{"compound": "RbZn₄As₃", "space_group": "P4/mmm", "method": "SCAN", "remark": "doubtful: it includes the strain energy of another functional's geometry", "enthalpy of formation [eV/atom]": -0.3}
{"compound": "Zr₂CrN₃", "space_group": "P-6m2", "system": "P = 4 GPa", "method": "LAK", "computed E_gap [eV]": 0.0}
{"compound": "CoAl3", "space_group": "P-6m2", "method": "r2SCAN meta-GGA", "total magnetic moment per atom [μB/atom]": 0.2}
{"compound": "CsGaSeTe", "space_group": "Fmmm", "method": "PET-OMAD-S (machine-learned potential)", "atomic volume [Å³ per atom]": 33}
{"compound": "La₂Pd₂ZnSn", "space_group": "Pc", "system": "under biaxial strain of +1.2% in the (100) plane", "method": "PET-OMAD-S (machine-learned potential)", "remark": "doubtful: it relaxed to a cell whose proportions differ from the given one's by over 8%", "energy relative to the unstrained structure [meV per atom]": 1.606, "⟨σ∥⟩ (tension positive) [GPa]": 0.906}
{"compound": "BaNiAs", "space_group": "P213", "method": "DFT (PBE)", "total magnetic moment per atom [μB/atom]": 0.0}
{"compound": "Sn₆SiC₅", "space_group": "Cm", "method": "DFT-LDA", "DOS within ~0.4 eV of EF [states/eV per atom]": 0.247}
{"compound": "NbTiO₄", "space_group": "Pmn2₁", "method": "DFT (PBE)", "enthalpy of formation [eV/atom]": -2.8}